First-principles data

Formula  Space group  Case  Method  Remark  Result
hexagonal ZnAuNb<sub>4</sub>C<sub>2</sub>  P-6m2  neutral interstitial C, 32-atom cell, from the pure elements  MS-B86bl  doubtful: it includes the strain energy of another functional's geometry  E<sub>form</sub> 1.22 eV
orthorhombic SnZn<sub>4</sub>La<sub>2</sub>Ge<sub>3</sub>  C222  In substitutional on Ge (4-fold site), 1 in 9  r2SCAN  -  mean density of states in a window of roughly ±0.4 eV centred on E<sub>F</sub> 0.353 states/eV per atom
monoclinic SnGe<sub>5</sub>Si<sub>2</sub>  Pm  neutral Si-on-Sn antisite, 32-atom cell, from the pure elements  PET-MAD-S 1.6 (machine-learned potential)  -  E<sub>form</sub> -0.32 eV
tetragonal HfRb<sub>4</sub>Te<sub>4</sub>  I-42m  S substitutional on Te, 1 in 16  DSH  -  computed largest energy gap near the Fermi level 4.220 eV; computed ε(lowest unoccupied) − ε(highest occupied) 4.220 eV
Mn<sub>2</sub>CdBr<sub>6</sub>  -  S substitutional on Br in a sheet, 1 in 24  PBEsol  -  computed largest energy gap near the Fermi level 0.987 eV; computed ε(lowest unoccupied) − ε(highest occupied) 0.106 eV
cubic NbTiBa<sub>2</sub>O<sub>6</sub>  Fm-3m  neutral missing Nb atom, 40-atom cell  LDA  -  mean density of states in a window of roughly ±0.4 eV centred on E<sub>F</sub> 0.232 states/eV per atom
tetragonal Au<sub>2</sub>Ba (110) surface  I4<sub>1</sub>/amd  9.4 Å film  PET-OMat-S (machine-learned potential)  -  γ<sub>surf</sub> 0.38 J/m2
hexagonal NiCo<sub>3</sub> (0001) surface  P6<sub>3</sub>/mmc  7.9 Å film  HSE06  -  computed E<sub>gap</sub> 0.00 eV